Simulation summary

Crystal & Symmetry & System & Method & ΔE$_{ads}$ of undissociated H$_2$S at the r²SCAN level [eV] \\
\hline
Pt$_2$Al$_3$ & P$\bar{3}$m1, no. 164 & (01$\bar{1}$1) facet & DFT-r2SCAN & -0.50 \\
TmNiGa$_4$ & Cmcm, no. 63 & (010) facet & DFT-r2SCAN & -0.85 \\
L10 iron platinum & P4/mmm, no. 123 & (101) facet & DFT-r2SCAN & -0.53 \\
YPd$_2$Ga & Pnma, no. 62 & (101) facet & DFT-r2SCAN & -0.88 \\
PuPt$_5$ & P6/mmm, no. 191 & (10$\bar{1}$0) facet & DFT-r2SCAN & -1.14 \\
NbPd2Te3 & P21/m & (10-1) surface & DFT-r2SCAN & -0.09 \\
Pd$_5$Ga$_3$ & Pbam, no. 55 & (201) facet & DFT-r2SCAN & -0.64 \\
L12 FePt3 & Pm-3m & (111) surface & DFT-r2SCAN & -0.77 \\
NpPd8 & I4/mmm & (301) surface & DFT-r2SCAN & -0.75 \\
CrB-type nickel monoboride & - & (111) facet & DFT-r2SCAN & -0.48 \\
Pd$_7$In & I4/mmm, no. 139 & (114) facet & DFT-r2SCAN & -0.86 \\
FePd$_6$Au & Fm$\bar{3}$m, no. 225 & (111) facet & DFT-r2SCAN & -0.78 \\
SmPdIn & P-62m & (11-21) surface & DFT-r2SCAN & -0.72 \\
ordered NiGe$_{0.125}$Si$_{0.875}$ & P$\bar{1}$, no. 2 & (1$\bar{1}$1) facet & DFT-r2SCAN & -0.78 \\
Mg$_2$Ni$_3$Si Laves phase & - & (01$\bar{1}$2) facet & DFT-r2SCAN & -0.91 \\
La2Pt6Al & P-3m1 & (10-10) surface & DFT-r2SCAN & -0.82 \\